Simulation summary

LaGaAl2O6 (space group R3)
functional: DFT (PBE)
hole eff. mass (directional harmonic avg.): 2.135 m_0
shear modulus (VRH average): 79.93 GPa
E_Hill: 207.7 GPa
single-crystal elastic constant C11: 312.7 GPa
single-crystal elastic constant C12: 134.0 GPa

chalcopyrite MgSiP2
functional: DFT-LDA
hole eff. mass (directional harmonic avg.): 0.340 m_0

ordered BaZr0.5Ti0.5O3 (space group P4/mmm), -1.2% (001) biaxial strain
functional: DFT (PBEsol)
remark: doubtful
hole eff. mass (directional harmonic avg.): 1.177 m_0

Ge3Si3N8 (space group C2)
functional: DFT (PBE)
remark: doubtful
hole eff. mass (directional harmonic avg.): 1.371 m_0